- Zn₂BeIn₄Te₉ (100) [#5]: r2SCAN+rVV10 surface energy per unit area 0.5 J/m2
- Mn₂PN₃ [#36]: r2SCAN volumetric mass density 4.61 g/cm3, ΔE vs. competing phases -148 meV per atom, E_coh per atom 4.71 eV/atom